DFT results

orthorhombic MgCd3S3Se [Pmmm]; MACE-MPA-0 (machine-learned potential); transverse sound velocity vt of the polycrystalline aggregate 2.448 km s⁻¹; Debye temperature from elastic constants 295.7 K